Calculations on RbAsS₂ in Cc, no. 9 (+2% biaxial (010) strain at constant perpendicular cell length) with LDA yield a strain energy E_s of 3.675 meV per atom and a direction-averaged in-plane stress σ_ip (positive for tension) of 0.942 GPa. Calculations on AgAlSiS₄ in I4̄, no. 82 (-0.5% equibiaxial strain in (001)) with PBEsol yield a strain energy E_s of 0.121 meV per atom and a direction-averaged in-plane stress σ_ip (positive for tension) of -0.182 GPa. Calculations on LiScNiSi in F4̄3m, no. 216 (+2.4% equibiaxial strain in (001)) with r2SCAN yield a strain energy E_s of 10.13 meV per atom and a direction-averaged in-plane stress σ_ip (positive for tension) of 4.978 GPa. Calculations on CsRbK₂Au₂Sb₂ in Pm, no. 6 (-1.5% equibiaxial strain in (001)) with r2SCAN yield a strain energy E_s of 0.683 meV per atom and a direction-averaged in-plane stress σ_ip (positive for tension) of -0.196 GPa. With r2SCAN+D3(BJ), we obtain for MgMoN₂ in P6₃/mmc, no. 194 (under +6.75% shear between [0001] and [112̄0]) a strain energy E_s of 25.84 meV per atom and a shear stress component of 12.78 GPa. With r2SCAN, we obtain for GaAl₃P₂Sb₂ in P4̄m2, no. 115 (+2% axial strain in the [001] direction) a strain energy E_s of 2.206 meV per atom and a σ_uniaxial (tensile > 0) of 1.472 GPa. Calculations on LiGaSeS in I212121 (+1.5% biaxial strain in the (001) plane, other dimensions held) with PBEsol yield a strain energy E_s of 2.530 meV per atom and a direction-averaged in-plane stress σ_ip (positive for tension) of 1.230 GPa. With r2SCAN+D3(BJ)-ATM, we obtain for CdSnPAs in I2₁2₁2₁, no. 24 (+2% equibiaxial strain in (100)) a strain energy E_s of 5.016 meV per atom and a direction-averaged in-plane stress σ_ip (positive for tension) of 1.486 GPa. With r2SCAN+D3(BJ), we obtain for 1T-SnSSe (uniaxial [112̄0] strain of +3%, laterally clamped) a strain energy E_s of 7.632 meV per atom and a σ_uniaxial (tensile > 0) of 3.248 GPa. With CHGNet 0.3.0 (machine-learned potential), we obtain for Ca₂Pt₅AuAl₄ in Cmmm, no. 65 (uniaxial [001] strain of +1.5%, laterally clamped) a strain energy E_s of 2.383 meV per atom and a σ_uniaxial (tensile > 0) of 2.583 GPa. With r2SCAN+rVV10, we obtain for W₃MoSe₂Te₆ in P3m1, no. 156 (+2.4% axial strain in the [11̄00] direction) a strain energy E_s of 5.964 meV per atom and a σ_uniaxial (tensile > 0) of 3.218 GPa. Calculations on antifluorite lithia (-3% equibiaxial strain in (110)) with LDA yield a strain energy E_s of 10.02 meV per atom and a direction-averaged in-plane stress σ_ip (positive for tension) of -7.412 GPa. With rev-vdW-DF2, we obtain for ordered Mg₀.₅Cd₀.₅O in R3̄m, no. 166 (+2% equibiaxial strain in (0001)) a strain energy E_s of 7.004 meV per atom and a direction-averaged in-plane stress σ_ip (positive for tension) of 4.986 GPa. Calculations on NaLiZrSe₃ in C2/m, no. 12 (+1.6% equibiaxial strain in (001)) with r2SCAN yield a strain energy E_s of 3.363 meV per atom and a direction-averaged in-plane stress σ_ip (positive for tension) of 1.467 GPa. With PET-OMat-S (machine-learned potential), we obtain for KTl₂InBr₄ in P2/m, no. 10 (-0.8% equibiaxial strain in (100)) a strain energy E_s of 0.252 meV per atom and a direction-averaged in-plane stress σ_ip (positive for tension) of -0.136 GPa. With PBEsol, we obtain for ZnCd₃SSe₂Te in Cm, no. 8 (+3% axial strain in the [010] direction) a strain energy E_s of 3.521 meV per atom and a σ_uniaxial (tensile > 0) of 1.385 GPa. Calculations on BaTa₂As₂O₁₁ in R3̄m, no. 166 (-2.4% equibiaxial strain in (112̄0)) with PET-MAD-S 1.6 (machine-learned potential) yield a strain energy E_s of 8.626 meV per atom and a direction-averaged in-plane stress σ_ip (positive for tension) of -3.804 GPa. With BLYP, we obtain for stannite copper cadmium tin selenide (-3.6% equibiaxial strain in (100)) a strain energy E_s of 12.59 meV per atom and a direction-averaged in-plane stress σ_ip (positive for tension) of -2.082 GPa. Calculations on BaSrAg2P2 in P-3m1 (-3.6% biaxial strain in the (0001) plane) with PBEsol yield a strain energy E_s of 30.33 meV per atom and a direction-averaged in-plane stress σ_ip (positive for tension) of -5.983 GPa. Calculations on skippenite (Bi₂Se₂Te) (-1.5% equibiaxial strain in (0001)) with LDA yield a strain energy E_s of 3.430 meV per atom and a direction-averaged in-plane stress σ_ip (positive for tension) of -1.250 GPa. With PET-OMat-S (machine-learned potential), we obtain for Ce₂N₂Se in P3̄m1, no. 164 (-2% equibiaxial strain in (0001)) a strain energy E_s of 10.07 meV per atom and a direction-averaged in-plane stress σ_ip (positive for tension) of -4.408 GPa. Calculations on potassium aurate(III) (KAuO₂) in Cmcm, no. 63 (-1.5% equibiaxial strain in (001)) with optB88-vdW yield a strain energy E_s of 1.936 meV per atom and a direction-averaged in-plane stress σ_ip (positive for tension) of -1.104 GPa. Calculations on CuIn₂AsSe₂ in I4̄m2, no. 119 (+3% equibiaxial strain in (001)) with r2SCAN yield a strain energy E_s of 9.368 meV per atom and a direction-averaged in-plane stress σ_ip (positive for tension) of 1.892 GPa. Calculations on B4 zinc(II) oxide (-0.5% axial strain in the [11̄00] direction) with PET-OMAD-S+D3(BJ) (machine-learned potential) yield a strain energy E_s of 0.101 meV per atom and a σ_uniaxial (tensile > 0) of -0.538 GPa.